DFT results

* Ta solute at the (101̄3)[12̄10] STGB in hcp Ru, substitutional (Ru replaced), solute loading 1.5 atoms per nm²: PBEsol + Landauer transport (remark: the same calculation in r2SCAN missed its lab check on pure metals' clean boundaries; may not be converged) specific resistance added to the clean boundary's 0.063 fΩ m², specific resistance 0.383 fΩ m², mean electron reflection probability 40.2 %, Landauer conductance per area 1.049 ×10¹⁵ S/m²
* H at the (114)[11̄0] Σ9 STGB of bcc Mo, interstitially segregated, 4.75 solute atoms per square nanometre: PBEsol + Landauer transport (remark: the same calculation in r2SCAN missed its lab check on pure metals' clean boundaries) specific resistance added to the clean boundary's -0.092 fΩ m², specific resistance 0.749 fΩ m², mean electron reflection probability 48.7 %, Landauer conductance per area 0.6499 ×10¹⁵ S/m²
* Co segregated at the fcc Rh Σ5 (310)[001] symmetric tilt GB, substitutional (Rh replaced), solute loading 4.38 atoms per nm²: LDA + Landauer transport (remark: the same calculation in r2SCAN missed its lab check on pure metals' clean boundaries; the solute changed the boundary's structure; the functionals differ widely on the added resistance; what a magnetic solute adds depends strongly on the functional; may not be converged) specific resistance added to the clean boundary's -0.048 fΩ m², specific resistance 0.494 fΩ m², mean electron reflection probability 53.8 %, Landauer conductance per area 1.089 ×10¹⁵ S/m²
* F at the asymmetric 60° grain boundary (-9 3 4)/(-5 -1 20) in C11b MoSi2, minimum-energy arrangement found, solute density 3.32 atoms nm⁻²: PBEsol + Landauer transport (remark: the same calculation in r2SCAN missed its lab check on pure metals' clean boundaries; the solute changed the boundary's structure; a lower structure may exist; sensitive to the cell, as the crystal has few channels) specific resistance added to the clean boundary's 34.1 fΩ m², specific resistance 52.6 fΩ m², mean electron reflection probability (incident from the (-9 3 4) grain) 87.0 %, mean electron reflection probability (incident from the (-5 -1 20) grain) 89.3 %, Landauer conductance per area 0.01676 ×10¹⁵ S/m²